KLiPbO3 in P2_1/m was studied in DFT-r2SCAN, where its V_zz(K) equals -2.26 ×10²¹ V/m², its asymmetry parameter η of the K EFG tensor equals 0.31, its magnitude of the K quadrupole coupling constant equals 3.30 MHz, its highest-frequency K NQR line equals 1.68 MHz, its V_zz(Li) equals -0.084 ×10²¹ V/m² and its asymmetry parameter η of the Li EFG tensor equals 0.23. Fe14GaGe in Cmmm was studied in DFT-r2SCAN, where its average QTAIM charge of Fe equals 0.04 e, its average QTAIM charge of Ga equals -0.08 e and its average QTAIM charge of Ge equals -0.43 e. Within r2SCAN+U, CrVO4 in C2/m is found to have an incompressibility of 160 GPa. In the lab, CrVO4 (CrVO4-type, Cmcm) shows a bulk modulus of 63 GPa. Within DFT-r2SCAN, Zr2Cu3AuAl2 in P3m1 is found to have a first-neighbor distance r(Cu–Al) of 2.52 Å, a first-neighbor distance r(Au–Al) of 2.63 Å and a first-neighbor distance r(Zr–Cu) of 2.66 Å.